Computed values

[N12] Ca3Pt6B2Si in No. 12, neutral vacant calcium site (Va(Ca)) (16-fold site), 36-atom supercell: near-Fermi-level density of states (DOS, window half-width ≈ 0.4 eV) = 0.330 states/eV per atom
[r2SCAN] Sr3Rh2Zn in No. 167, calcium at the strontium position (Ca(Sr)), 1 of 12 replaced: near-Fermi-level density of states (DOS, window half-width ≈ 0.4 eV) = 0.428 states/eV per atom
[r2SCAN] Au5AgGa2 in No. 140: near-Fermi-level density of states (DOS, window half-width ≈ 0.4 eV) = 0.243 states/eV per atom
[r²SCAN+rVV10] RhCoAl2 in Fm-3m, Fe substituting for Co, 1 in 8: near-Fermi-level density of states (DOS, window half-width ≈ 0.4 eV) = 0.297 states/eV per atom
[HSE06] Ag2ZnAsS4 in No. 82, neutral vacant silver site (Va(Ag)) (site 1 of 2), 32-atom supercell: near-Fermi-level density of states (DOS, window half-width ≈ 0.4 eV) = 0.289 states/eV per atom
[LDA] V6Mo in No. 2: near-Fermi-level density of states (DOS, window half-width ≈ 0.4 eV) = 1.415 states/eV per atom
[HSE06] Nb3Mo3PtAl in No. 146, lead at the aluminum position (Pb(Al)), 1 of 4 replaced: near-Fermi-level density of states (DOS, window half-width ≈ 0.4 eV) = 0.740 states/eV per atom
[HSEsol] Zr5Ru in No. 123, neutral vacant zirconium site (Va(Zr)) (site 1 of 3), 24-atom supercell (remark: doubtful: the average over energy may be far from the value at the Fermi level itself, and can even change the other way): near-Fermi-level density of states (DOS, window half-width ≈ 0.4 eV) = 0.886 states/eV per atom
[HSE12s] RuPt2CuAl2 in No. 115, neutral vacant ruthenium site (Va(Ru)), 24-atom supercell: near-Fermi-level density of states (DOS, window half-width ≈ 0.4 eV) = 0.451 states/eV per atom
[BLYP] rutile iridium oxide: near-Fermi-level density of states (DOS, window half-width ≈ 0.4 eV) = 0.477 states/eV per atom
[PBEsol] Pd2Au7 in No. 162, silver at the gold position (Ag(Au)) (next to 6 Au and 6 Pd), 1 of 21 replaced: near-Fermi-level density of states (DOS, window half-width ≈ 0.4 eV) = 0.362 states/eV per atom
[PBEsol] Y5Ga4 in No. 12: near-Fermi-level density of states (DOS, window half-width ≈ 0.4 eV) = 0.827 states/eV per atom
[r2SCAN] B2 VRu in No. 221, lead at the ruthenium position (Pb(Ru)), 1 of 16 replaced: near-Fermi-level density of states (DOS, window half-width ≈ 0.4 eV) = 1.491 states/eV per atom
[r²SCAN+rVV10] ordered HfSe1.75Te0.25 in No. 156, iodine at the selenium position (I(Se)) (site 4 of 7), 1 of 21 replaced: near-Fermi-level density of states (DOS, window half-width ≈ 0.4 eV) = 0.232 states/eV per atom
[PBEsol] Mg12PtIn3 in No. 123, cadmium at the indium position (Cd(In)) (site 2 of 2), 1 of 6 replaced: near-Fermi-level density of states (DOS, window half-width ≈ 0.4 eV) = 0.415 states/eV per atom
[r²SCAN+rVV10] Mn3CoSi4 in R3, Fe substituting for Co, 1 in 4: near-Fermi-level density of states (DOS, window half-width ≈ 0.4 eV) = 0.461 states/eV per atom, spin polarization around the Fermi energy = -47.08 %, total spin moment per cell = 26.02 Bohr magnetons, maximum local spin moment = 2.202 Bohr magnetons